Formula  Symmetry  Functional  Bulk modulus [GPa]
Ca2In  P-62m  PET-OMAD-S (machine-learned potential)  29
SrSc4Ga5  P4/mmm  PET-OMAD-S (machine-learned potential)  67
C1 N2 Nb2 W2  Imm2, No. 44  SevenNet-0 (machine-learned potential)  301
Ba2 Pd1 Ru1 Zn1  Imm2, No. 44  MACE-MPA-0 (machine-learned potential)  44